DFT results

the head-to-tail 90° domain wall on (101) in tetragonal PbTiO3
functional: r2SCAN+rVV10
mean bond distance around Pb atoms in the domain interior: 2.644 Å
mean bond distance around Ti atoms in the domain interior: 1.929 Å
average length of the bonds formed by Pb at the domain boundary: 2.741 Å
average length of the bonds formed by Ti at the domain boundary: 2.006 Å
Pb mean bond length (moving domain wall, transition state): 2.755 Å
Ti mean bond length (moving domain wall, transition state): 1.967 Å

PbSnO3 in the ilmenite (FeTiO3-type) structure, relaxed to zero stress, R-3 symmetry
functional: r2SCAN+rVV10
remark: not checked against measurements; the ilmenite-type cell's phonons weren't tested
average Pb bond length: 2.274 Å
ECN of Pb: 3
average Sn bond length: 2.069 Å
ECN of Sn: 6